Simulation summary

With hybrid DFT (HSE06), we obtain for the Fe(Al) defect in rhombohedral perovskite AlLaO₃ (ground-state structure at each charge state q) (remark: rough, as the host's stress is far from linear; not checked against measurements) a defect relaxation volume for q = 0 of 6.7 Å³.
Calculations on N(O)–Ga(Al) in corundum (Al₂O₃) (ground-state structure at each charge state q) with DD-r2SCAN (remark: the spin is unsure; not checked against measurements) yield a relaxation volume of the defect with charge +1, electron chemical potential at the VBM of 6.1 Å³, a relaxation volume (charge state +1, electron reservoir at the CBM) of 14.1 Å³, a strain derivative of the defect formation energy, dE_f/dε, for biaxial tension in the (001) plane, q = +1, EF at the VBM of -158 meV/%, a minimum ∂E_form/∂ε over orientations, uniaxial tension along [100] with lateral relaxation, charge state +1, Fermi level at Ev of -85 meV/% and a max ∂E_form/∂ε for [100] uniaxial stress, tension positive, maximum taken over orientations, charge state q = +1, εF = VBM of -27 meV/%.
Calculations on Nᵢ–Si(C) in 4H-CSi (ground-state structure at each charge state q) with hybrid DFT (HSE06) (remark: the pair may not be bound; not checked against measurements) yield a relaxation volume of the defect with charge -1, electron chemical potential at the VBM of 25.7 Å³, a relaxation volume (charge state -1, electron reservoir at the CBM) of 25.4 Å³, a strain derivative of the defect formation energy, dE_f/dε, for biaxial tension in the (001) plane, q = -1, EF at the VBM of -702 meV/%, a minimum ∂E_form/∂ε over orientations, uniaxial tension along [100] with lateral relaxation, charge state -1, Fermi level at Ev of -360 meV/% and a max ∂E_form/∂ε for [100] uniaxial stress, tension positive, maximum taken over orientations, charge state q = -1, εF = VBM of -207 meV/%.
Calculations on S(N)–Ca(Al) in AlN (ground-state structure at each charge state q) with hybrid DFT (HSE06) (remark: not checked against measurements) yield a relaxation volume of the defect with charge +1, electron chemical potential at the VBM of 23.6 Å³, a relaxation volume (charge state +1, electron reservoir at the CBM) of 30.6 Å³, a strain derivative of the defect formation energy, dE_f/dε, for biaxial tension in the (001) plane, q = +1, EF at the VBM of -440 meV/%, a minimum ∂E_form/∂ε over orientations, uniaxial tension along [100] with lateral relaxation, charge state +1, Fermi level at Ev of -159 meV/% and a max ∂E_form/∂ε for [100] uniaxial stress, tension positive, maximum taken over orientations, charge state q = +1, εF = VBM of -150 meV/%.
Calculations on Fᵢ–Sn(Si) in α-quartz O₂Si (P3₂21) (ground-state structure at each charge state q) with DD-r2SCAN (remark: not checked against measurements) yield a defect relaxation volume for q = 0 of 33.1 Å³.
Calculations on P(N)–As(N) in GaN (ground-state structure at each charge state q) with DD-r2SCAN (remark: not checked against measurements) yield a relaxation volume of the defect with charge +1, electron chemical potential at the VBM of 30.2 Å³, a relaxation volume (charge state +1, electron reservoir at the CBM) of 36.3 Å³, a strain derivative of the defect formation energy, dE_f/dε, for biaxial tension in the (001) plane, q = +1, EF at the VBM of -532 meV/%, a minimum ∂E_form/∂ε over orientations, uniaxial tension along [100] with lateral relaxation, charge state +1, Fermi level at Ev of -224 meV/% and a max ∂E_form/∂ε for [100] uniaxial stress, tension positive, maximum taken over orientations, charge state q = +1, εF = VBM of -90 meV/%.
With DD-r2SCAN, we obtain for the Pd(Ge) defect in Ge (ground-state structure at each charge state q) a relaxation volume of the defect with charge +1, electron chemical potential at the VBM of -0.2 Å³, a relaxation volume (charge state +1, electron reservoir at the CBM) of 7.5 Å³, a minimum dE_f/dε over defect orientations for biaxial tensile strain in the (001) plane, q = +1, EF at the VBM of -34 meV/%, a maximum dE_f/dε over defect orientations for biaxial tensile strain in the (001) plane, q = +1, EF at the VBM of 26 meV/%, a minimum ∂E_form/∂ε over orientations, uniaxial tension along [110] with lateral relaxation, charge state +1, Fermi level at Ev of -60 meV/% and a max ∂E_form/∂ε for [110] uniaxial stress, tension positive, maximum taken over orientations, charge state q = +1, εF = VBM of 26 meV/%.
Calculations on Nb(Hf)–N(O) in monoclinic HfO₂ (P2₁/c) (ground-state structure at each charge state q) with hybrid DFT (HSE06) (remark: not checked against measurements) yield a defect relaxation volume for q = 0 of -2.4 Å³, a strain derivative of the formation energy in charge state 0 under tensile biaxial strain in the (001) plane of 65 meV/% and a ∂E_form/∂ε for [100] uniaxial loading with free lateral relaxation, tensile strain positive, charge 0 of 18 meV/%.